Crystal & Space group & System & Method & Remark & Result & observed \\
\hline
ZrNbMoS$_{5}$ & Pc, no. 7 & - & r2SCAN+rVV10 & - & crystallographic density D$_{x}$ 4.89 g/cm³; energy relative to competing phases 13 meV atom⁻¹; E$_{coh}$ per atom 5.65 eV per atom & - \\
K$_{3}$Ag$_{3}$P$_{2}$ & R$\bar{3}$m, no. 166 & - & r2SCAN+rVV10 & - & total magnetic moment per atom 0.00 Bohr magnetons per atom & - \\
Fe$_{3}$Co$_{3}$N$_{2}$ & P321, no. 150 & - & DFT (r2SCAN) & - & crystallographic density D$_{x}$ 7.68 g/cm³; energy relative to competing phases 233 meV atom⁻¹; E$_{coh}$ per atom 4.65 eV per atom; N(E$_{F}$) 0.55 per eV per atom & - \\
Ta$_{3}$Al$_{3}$Bi$_{4}$ & P2$_{1}$/c, no. 14 & - & r2SCAN+rVV10 & - & total magnetic moment per atom 0.00 Bohr magnetons per atom & - \\
CrTi$_{2}$N$_{3}$ & Immm, no. 71 & - & DFT (r2SCAN) & - & bulk modulus B$_{0}$ 275 GPa & - \\
Sr$_{3}$ZrSe$_{5}$ & P2$_{1}$/c, no. 14 & - & DFT (r2SCAN) & - & V/N 29.1 Å^3/atom & - \\
LuCoIn$_{2}$ & I4/mmm, no. 139 & ISPIN = 1 & DFT (r2SCAN) & - & crystallographic density D$_{x}$ 9.73 g/cm³; E$_{coh}$ per atom 3.70 eV per atom; N(E$_{F}$) 0.54 per eV per atom & - \\
MnTiO$_{4}$ & I4$_{1}$md, no. 109 & - & DFT (r2SCAN) & - & max. atomic moment 2.43 Bohr magnetons; magnetic polarization J 0.00 T; energy of the lowest non-ferromagnetic order relative to the ferromagnetic state -14 meV per magnetic atom & - \\
ZrRu$_{2}$O$_{7}$ & Cmmm, no. 65 & - & r2SCAN+rVV10 & - & total magnetic moment per atom 0.00 Bohr magnetons per atom & - \\
orthorhombic Pt$_{3}$Si & - & - & DFT (r2SCAN) & - & bulk modulus B$_{0}$ 221 GPa & - \\
GeSb$_{2}$Se$_{5}$ & P2$_{1}$/m, no. 11 & - & r2SCAN+rVV10 & - & E$_{f}$ -0.28 eV per atom & - \\
NaNi3Al4O12 & C2/m & - & DFT (r2SCAN) & the magnetic order is undecided & max. atomic moment 0.81 Bohr magnetons; magnetic polarization J 0.06 T; energy of the lowest non-ferromagnetic order relative to the ferromagnetic state -0.1 meV per magnetic atom & - \\
La$_{3}$TiO$_{6}$ & P2$_{1}$/m, no. 11 & - & r2SCAN+U & - & max. atomic moment 0.60 Bohr magnetons; magnetic polarization J 0.00 T; energy of the lowest non-ferromagnetic order relative to the ferromagnetic state -51 meV per magnetic atom & - \\
Cu$_{3}$Ge & P6$_{3}$/mmc, no. 194 & - & DFT (r2SCAN) & - & V/N 12.4 Å^3/atom & - \\
BiCrBPTe$_{6}$ & P1, no. 1 & - & r2SCAN+rVV10 & - & crystallographic density D$_{x}$ 6.07 g/cm³; energy relative to competing phases 101 meV atom⁻¹; E$_{coh}$ per atom 3.30 eV per atom & - \\
patronite VS$_{4}$ & - & - & hybrid DFT (HSE06) & - & calculated bandgap energy 2.47 eV & band gap = 1.0 eV (approximate) \\